Calculated properties

DFT (PBEsol) run on Na2CdSTe [P3m1, No. 156] finished: hole eff. mass (directional harmonic avg.) = 0.326 mₑ, Hill-averaged shear modulus GH = 13.97 GPa, E_Hill = 35.94 GPa, C11 = 55.70 GPa, C12 = 27.95 GPa
PBEsol+DMFT run on NiSbAs [Pmn21, No. 31] finished: maximum long-time d-shell magnetic moment in the paramagnetic phase = 0.059 Bohr magnetons, maximum equal-time d-shell moment = 1.003 Bohr magnetons, quasiparticle mass renormalisation = 1.110
r2SCAN meta-GGA run on Sc2RhIn8 [P4/mmm, No. 123], neutral vacant indium site (site 1 of 3), 33-atom cell finished: near-Fermi-level density of states (DOS, window half-width ≈ 0.4 eV) = 0.356 states/eV per atom
r2SCAN meta-GGA run on Ti4MoN4 [I4/m, No. 87], (1 0 0)-oriented surface, 13.2 Å film finished: average nearest-neighbour interatomic distance = 2.025 Å, film thickness (nucleus to nucleus) = 12.65 Å, smallest interatomic separation = 1.923 Å
HSE06 hybrid DFT run on Sr3Au2Sn2 [C2/m, No. 12], (0 0 1)-oriented surface, 22.7 Å film finished: calculated band gap = 0.00 eV
DFT (PBEsol) run on Nb6MoRu [I4/mmm, No. 139], (1 0 0)-oriented surface, 6.8 Å film finished: specific surface energy = 2.71 J m⁻²
r2SCAN+rVV10 run on Be2Ge2PAs3 [C2, No. 5] finished: volume per atom = 19.1 Å³/atom
HSE06 hybrid DFT run on RhPd7 [Fm-3m], Cu substituting for Rh, 1 in 4 (remark: doubtful) finished: total spin moment per cell = 17.96 Bohr magnetons
HSE06 hybrid DFT run on Zr3NbPd2, (110) film, about 10 Å thick ({110} on the underlying cubic axes) finished: calculated band gap = 0.00 eV
r2SCAN meta-GGA run on Au13Cu3 [Amm2, No. 38], neutral vacant gold site (site 2 of 7), 32-atom cell finished: average outward breathing displacement of the defect's nearest neighbours = -0.067 Å, maximum host-atom displacement Δr_max = 0.129 Å
BEEF-vdW run on TaNi5 [Cmmm, No. 65], scandium replacing tantalum, 1 in 6 finished: near-Fermi-level density of states (DOS, window half-width ≈ 0.4 eV) = 0.945 states/eV per atom
DFT-LDA run on dicopper oxide (Cu2O) [Cmcm, No. 63], (1 1 0)-oriented surface, 13.1 Å film (remark: doubtful: it includes the strain energy of another functional's geometry) finished: specific surface energy = 0.34 J m⁻²
r2SCAN meta-GGA run on Mg3Cd3S4Te2 [Pm, No. 6], neutral vacant magnesium site (site 1 of 3), 24-atom cell, from the pure elements finished: defect formation enthalpy ΔHf = 4.98 eV
r2SCAN meta-GGA run on VIn2AlO6 [R3, No. 146] finished: a-axis lattice constant = 5.216 Å, lattice parameter c = 13.68 Å
r2SCAN+rVV10 run on TiNiCuAl [F-43m], (110) surface, 6.2 Å film finished: E_vac − EF = 4.44 eV
HSE06 hybrid DFT run on Ru2Co3Cu5 [P-6m2, No. 187] finished: near-Fermi-level density of states (DOS, window half-width ≈ 0.4 eV) = 0.419 states/eV per atom, degree of spin polarisation around EF = -34.40 %, largest single-site spin moment (m_max) = 2.211 Bohr magnetons